Simulation summary

1. ZrAg<sub>2</sub>Cl<sub>6</sub> (#148): DFT-HSE06 theoretical energy band gap 4.11 eV
2. InHgCuTe<sub>3</sub> (#8), (010) facet, film thickness 8.9 Å: DFT-HSE06 theoretical energy band gap 1.48 eV